{"compound": "reaction N2H4* → 2 NH2* on Rh(211) precovered with 1.7 hfac per nm²", "system": "1.78 nm² cell, hfac: hexafluoroacetylacetonate", "method": "harmonic transition-state theory on optB88-vdW//rev-vdW-DF2", "remark": "the same calculation in rev-vdW-DF2 missed its lab check on clean surfaces' barriers; the layer has a lower arrangement that the search missed; the search may have missed a lower arrangement of the layer", "log10 of the backward rate constant in site⁻¹ s⁻¹ at 300 °C and unit coverages": -5.7}
{"compound": "reaction Ru(cyclo[CH2CHCHCHCHCH])(cymene)* → Ru(cymene)* + cyclo[CH2CHCHCHCHCH]* on Ru(10-11)", "system": "cymene: p-cymene", "method": "harmonic transition-state theory on RPBE//rev-vdW-DF2", "remark": "only an estimate, as no saddle converged", "log10 of the backward rate constant in site⁻¹ s⁻¹ at 300 °C and unit coverages": -0.4}
{"compound": "dissociation SiH2Cl2* → SiH2Cl* + Cl* on the mixed Ni/Si-terminated NiSi(111) surface precovered with 1.9 dmap per nm²", "system": "1.54 nm² cell, dmap: 1-dimethylamino-2-propoxide", "method": "harmonic transition-state theory on RPBE//rev-vdW-DF2", "remark": "the layer has a lower arrangement that the search missed; the barrier may be too high, as the path starts above the reactants' lowest state; only an estimate, as no saddle converged", "log10 of the backward rate constant in site⁻¹ s⁻¹ at 300 °C and unit coverages": -5.7, "log10(sr) at 300 °C, with sr the reactive sticking coefficient without blocking by the layer": -18.2}